At the DFT-HSE06 level, AgH4Li3S4 (space group P2) shows a mean nearest-neighbor distance d_NN(S) of 1.343 Å.